Simulation summary

Calculations on Cu<sub>3</sub>BS<sub>3</sub> (space group Cmc2<sub>1</sub>) with GGA-PBE yield a formation energy from the elements of -0.15 eV/atom.
Calculations on Tl<sub>3</sub>VCl<sub>5</sub> (space group P6<sub>3</sub>/mcm) with r2SCAN+rVV10 yield a formation energy from the elements of -1.37 eV/atom.
Calculations on GaPH<sub>3</sub>Cl<sub>3</sub> (space group P6<sub>3</sub>mc) with r2SCAN+D4 yield a formation energy from the elements of -0.75 eV/atom.
With r2SCAN+U, we obtain for CuMoF<sub>6</sub> (space group P-1) a calculated density of 4.41 g/cc and an E<sub>compound</sub> − E<sub>competing</sub> phases of -25 meV/atom.
With GGA-PBE, we obtain for Mn3GeN (space group Cmcm) a calculated density of 7.16 g/cc, an E<sub>compound</sub> − E<sub>competing</sub> phases of 130 meV/atom, a cohesive energy E<sub>c</sub> of 4.28 eV/atom and an electronic DOS g(E<sub>F</sub>) of 0.63 per eV per atom.
Calculations on Pb<sub>4</sub>MgTiNb<sub>2</sub>O<sub>12</sub> (space group Pmm2) with r²SCAN yield a mean atomic volume of 13.2 Å³/atom.
Calculations on Pb<sub>7</sub>Th<sub>3</sub>Si<sub>6</sub>O<sub>25</sub> (space group P3) with DD-r2SCANH with spin-orbit coupling yield a bandgap difference (lowest direct − fundamental, DD-r2SCANH) of 0.17 eV.
With r²SCAN, we obtain for NaB<sub>2</sub>AsO<sub>6</sub> (space group P4<sub>3</sub>2<sub>1</sub>2) a calculated band-gap energy of 4.30 eV.